1. In2Sb2S3Te3 [Pm], sheet, 1 layer: r2SCAN+D3(BJ) cleavage energy Ecl 0.33 J/m2
2. monoclinic MgY₃Ni₈ [Cm], neutral vacancy on the Y sublattice (next to 12 Ni and 4 Y), calculated in a cell of 36 atoms: DFT-HSE06 density of states N(E) averaged over approximately EF ± 0.4 eV 0.542 states/eV per atom